DFT results

Compound  Space group  Method  Mean distance between the Cd site and its first-shell neighbors [Å]
monoclinic Cd₂MgAsClI₂  No. 6  r2SCAN  2.716